Calculated properties

crystal	system	method	remark	result
OH-terminated amorphous Al₂O₃ (7.2 OH nm⁻²)	reaction Mo(PhEt)2 → Mo(PhEt)* + PhEt (Mo(PhEt)2 = bis(ethylbenzene)molybdenum), 2.22 nm² periodic slab, gas held at 10 Pa	transition-state theory on r2SCAN+rVV10	this method missed its lab check on sticking probabilities; a lower path may exist; one patch of a glass that a learned potential made; other bonds change too; the saddle may be that of another motion; the slab has a lower form; with estimated vibrations	log10 A (s⁻¹), reaction from the adsorbed state, 250 °C 12.0; log10 of the first-order rate constant for reaction of the adsorbed species, in s⁻¹, at 250 °C -8.7
dried amorphous SiO2, with strained, exposed Si and 1.4 free OH per nm²	reaction SiCl4 → SiCl3* + Cl*, 1.45 nm² cell, gas at 10 Pa	transition-state theory on r2SCAN+rVV10	this method missed its lab check on sticking probabilities; one patch of a glass that a learned potential made; the slab has a lower form; with estimated vibrations	log10 A (s⁻¹), reaction from the adsorbed state, 250 °C 11.7; log10 of the first-order rate constant for reaction of the adsorbed species, in s⁻¹, at 250 °C 2.3
amorphous HfO2 with 6.7 OH per nm²	reaction O-[C4H12NSi]* + HfCl4 → O-HfCl3* + [C4H12NSi]Cl at a full inhibitor layer of bis(dimethylamino)dimethylsilane (bound by SiMe2(NMe2)2 + H* → SiC4H12N* + C2H7N; 1.7 per nm²), 1.19 nm² cell, gas at 10 Pa	transition-state theory on r2SCAN+rVV10	not checked against measurements; an unconfirmed saddle; one patch of a glass that a learned potential made; with estimated vibrations	log10 A (s⁻¹), reaction from the adsorbed state, 250 °C 13.1; log10 of the first-order rate constant for reaction of the adsorbed species, in s⁻¹, at 250 °C -17.4
bare ruthenium(0001)	reaction HfCp(NMe2)3 → Hf(C5H5)(NMe2)2* + NMe2* (HfCp(NMe2)3 = (cyclopentadienyl)tris(dimethylamido)hafnium) at a full inhibitor layer of methanesulfonic acid (bound by MeSO3H → CH3SO3* + ½ H2; 5.7 per nm²), 1.57 nm² periodic slab, gas held at 10 Pa	transition-state theory on r2SCAN+rVV10	not checked against measurements; a structure isn't fully relaxed; an inhibitor lifts off the surface, over an unknown barrier; from a constrained structure, not a true saddle; includes a rearrangement of the surface; the inhibitors move aside, over an unknown barrier; with estimated vibrations	log10 A (s⁻¹), reaction from the adsorbed state, 250 °C 8.4; log10 of the first-order rate constant for reaction of the adsorbed species, in s⁻¹, at 250 °C -35.8
bare tungsten(110)	reaction Hf(NEtMe)4 → Hf(NEtMe)3* + NEtMe* (Hf(NEtMe)4 = tetrakis(ethylmethylamido)hafnium) at a full inhibitor layer of butanethiol (bound by BuSH → C4H9* + S* + ½ H2; 2.7 per nm²), 1.48 nm² periodic slab, gas held at 10 Pa	transition-state theory on r2SCAN+rVV10	not checked against measurements; the inhibitors move aside, over an unknown barrier; with estimated vibrations	log10 A (s⁻¹), reaction from the adsorbed state, 250 °C 9.6; log10 of the first-order rate constant for reaction of the adsorbed species, in s⁻¹, at 250 °C -13.1
a-Si₃N₄ with 4.3 NH₂/nm² and 4.3 NH/nm²	reaction N-H* + Ru(tmm)(CO)3 → N-Ru(CO)3(tmm·H)* (Ru(tmm)(CO)3 = tricarbonyl(trimethylenemethane)ruthenium) at a full inhibitor layer of HCOOH (bound by HCOOH + NH2* → CHO2* + NH3; 4.3 per nm²), less one molecule per cell,, 1.16 nm² periodic slab, gas held at 10 Pa	transition-state theory on r2SCAN+rVV10	not checked against measurements; from a constrained structure, not a true saddle; its edge-sharing tetrahedra may be unusually reactive; one patch of a glass that a learned potential made; the slab has a lower form; the true top may be higher; with estimated vibrations	log10 A (s⁻¹), reaction from the adsorbed state, 250 °C 13.2; log10 of the first-order rate constant for reaction of the adsorbed species, in s⁻¹, at 250 °C -0.2
bare Cu(111)	reaction Hf(OtBu)4 → Hf(OtBu)3* + OtBu* (Hf(OtBu)4 = tetrakis(tert-butoxo)hafnium) at a full inhibitor layer of ethanol (bound by EtOH → C2H5O* + ½ H2; 4.7 per nm²), less one molecule per cell,, 1.48 nm² cell, gas at 10 Pa	transition-state theory on r2SCAN+rVV10	not checked against measurements; includes a rearrangement of the surface; the inhibitors move aside, over an unknown barrier; with estimated vibrations	log10 A (s⁻¹), reaction from the adsorbed state, 250 °C 12.7; log10 of the first-order rate constant for reaction of the adsorbed species, in s⁻¹, at 250 °C -1.4
bare TiN(100) slab	reaction Ru(dmbd)(CO)3 → Ru(CO)3* + dmbd* (Ru(dmbd)(CO)3 = tricarbonyl(2,3-dimethylbutadiene)ruthenium) at a full inhibitor layer of acetic acid (bound by AcOH → C2H3O2* + ½ H2; 5.6 per nm²), 1.78 nm² periodic slab, gas held at 10 Pa	transition-state theory on r2SCAN+rVV10	not checked against measurements; from a constrained structure, not a true saddle; its electronic state is in doubt; with estimated vibrations	log10 A (s⁻¹), reaction from the adsorbed state, 250 °C 11.1; log10 of the first-order rate constant for reaction of the adsorbed species, in s⁻¹, at 250 °C -29.6
Cu2O(100) with 5.6 bridging OH per nm² (a model of copper's native oxide)	reaction O-H* + Ru(tmm)(CO)3 → O-Ru(CO)3(tmm·H)* (Ru(tmm)(CO)3 = tricarbonyl(trimethylenemethane)ruthenium) at a full inhibitor layer of 3-hexyne (bound by hexyne + H* → C6H11*; 2.8 per nm²), 1.43 nm² cell, gas at 10 Pa	transition-state theory on r2SCAN+rVV10	not checked against measurements; with estimated vibrations	log10 A (s⁻¹), reaction from the adsorbed state, 250 °C 12.9; log10 of the first-order rate constant for reaction of the adsorbed species, in s⁻¹, at 250 °C -12.3
bare platinum(111)	reaction [C5H6O2]H* + MoO2Cl2 → [C5H6O2]MoOCl2(OH)* at a full inhibitor layer of acetylacetone (enol) (bound by Hacac → C5H7O2* + ½ H2; 2.4 per nm²), 1.67 nm² periodic slab, gas held at 10 Pa	transition-state theory on r2SCAN+rVV10	not checked against measurements; with estimated vibrations	log10 A (s⁻¹), reaction from the adsorbed state, 400 °C 13.2; log10 of the first-order rate constant for reaction of the adsorbed species, in s⁻¹, at 400 °C 8.3
bare cobalt(0001)	reaction MoO2Cl2 → MoO2Cl* + Cl* at a full inhibitor layer of ethanol (bound by EtOH → C2H5O* + ½ H2; 5.4 per nm²), 1.47 nm² periodic slab, gas held at 10 Pa	transition-state theory on r2SCAN+rVV10	not checked against measurements; from a constrained structure, not a true saddle; the adsorbed precursor is ionized, so this holds only at about one per cell; the inhibitors move aside, over an unknown barrier; the top may be a constrained point on the way into the layer; with estimated vibrations	log10 A (s⁻¹), reaction from the adsorbed state, 400 °C 12.8; log10 of the first-order rate constant for reaction of the adsorbed species, in s⁻¹, at 400 °C 11.3
OH-terminated amorphous Ta₂O₅ (4.7 OH nm⁻²)	reaction [C5H7O2]* + HfCl4 → Cl* + [C5H7O2]HfCl3* at a full inhibitor layer of acetylacetone (enol) (bound by Hacac + OH* → C5H7O2* + H2O; 3.1 per nm²), 1.27 nm² periodic slab, gas held at 10 Pa	transition-state theory on r2SCAN+rVV10	not checked against measurements; from a constrained structure, not a true saddle; one patch of a glass that a learned potential made; the slab has a lower form; the top may be a constrained point on the way into the layer; with estimated vibrations	log10 A (s⁻¹), reaction from the adsorbed state, 250 °C 13.1; log10 of the first-order rate constant for reaction of the adsorbed species, in s⁻¹, at 250 °C 1.3
bare molybdenum(110)	reaction Ru(EtCp)2 → Ru(EtCp)* + EtCp* (Ru(EtCp)2 = bis(ethylcyclopentadienyl)ruthenium) at a full inhibitor layer of pyridine (bound by pyridine → C5H4N* + ½ H2; 4.6 per nm²), 1.54 nm² periodic slab, gas held at 10 Pa	transition-state theory on r2SCAN+rVV10	not checked against measurements; from a constrained structure, not a true saddle; with estimated vibrations	log10 A (s⁻¹), reaction from the adsorbed state, 250 °C 12.9; log10 of the first-order rate constant for reaction of the adsorbed species, in s⁻¹, at 250 °C -53.1